Formula  Space group  Functional  Result
Mg5 Zr1  P4/mmm  r2SCAN  modulus of rigidity 29.5 GPa; Young's modulus E 73.4 GPa; Poisson's ratio (μ) 0.25; D_calc 2.64 g/cm3; hydrostatic bulk modulus 47.8 GPa; A^U 4.1
Hf1 Sn4 Ti6  R-3m  r2SCAN  modulus of rigidity 45.0 GPa; Young's modulus E 119 GPa; Poisson's ratio (μ) 0.32; D_calc 7.33 g/cm3; hydrostatic bulk modulus 109 GPa; A^U 2.1
Pd1 Sc6 Sn2  P-62m  r2SCAN  modulus of rigidity 35.1 GPa; Young's modulus E 91.5 GPa; Poisson's ratio (μ) 0.30; D_calc 4.99 g/cm3; hydrostatic bulk modulus 75.8 GPa; A^U 1.9
Cu3SiS4  Pmn21  r2SCAN  modulus of rigidity 33.9 GPa; Young's modulus E 90.1 GPa; Poisson's ratio (μ) 0.33; D_calc 4.14 g/cm3; hydrostatic bulk modulus 88.5 GPa; A^U 0.39
Ba1 Ca2 Mg1 O8 Si2  P-3m1  r2SCAN  modulus of rigidity 64.4 GPa; Young's modulus E 163 GPa; Poisson's ratio (μ) 0.27; D_calc 4.09 g/cm3; hydrostatic bulk modulus 115 GPa; A^U 0.35
La3 Si1 Sn1  Cmmm  r2SCAN  modulus of rigidity 30.2 GPa; Young's modulus E 76.2 GPa; Poisson's ratio (μ) 0.26; D_calc 5.99 g/cm3; hydrostatic bulk modulus 52.7 GPa; A^U 0.28
C₈H₇O₂RbTe  P2₁/c  r2SCAN+rVV10  modulus of rigidity 6.2 GPa; Young's modulus E 16.1 GPa; Poisson's ratio (μ) 0.30; D_calc 2.42 g/cm3; hydrostatic bulk modulus 12.7 GPa; A^U 1.0
Ho6 Ni2 Sn1  Immm  r2SCAN  modulus of rigidity 26.8 GPa; Young's modulus E 70.4 GPa; Poisson's ratio (μ) 0.31; D_calc 9.14 g/cm3; hydrostatic bulk modulus 62.3 GPa; A^U 0.07
B2 Ce1 Os2  Fddd  r2SCAN  modulus of rigidity 58.3 GPa; Poisson's ratio (μ) 0.35; D_calc 12.1 g/cm3; hydrostatic bulk modulus 169 GPa; A^U 0.96; ratio of bulk to shear moduli (K/G) 2.97
Ir6 Ta7  R-3m  r2SCAN  modulus of rigidity 135 GPa; Young's modulus E 351 GPa; Poisson's ratio (μ) 0.29; D_calc 18.8 g/cm3; hydrostatic bulk modulus 284 GPa; A^U 0.30
Y3Co4B4C3  I4/mmm  r2SCAN  modulus of rigidity 89.1 GPa; Young's modulus E 228 GPa; Poisson's ratio (μ) 0.28; D_calc 6.00 g/cm3; hydrostatic bulk modulus 171 GPa; A^U 0.42
Co3 Fe4 Rh1  P4/mmm  r2SCAN  modulus of rigidity 104 GPa; Young's modulus E 266 GPa; Poisson's ratio (μ) 0.28; D_calc 8.72 g/cm3; hydrostatic bulk modulus 200 GPa; A^U 0.61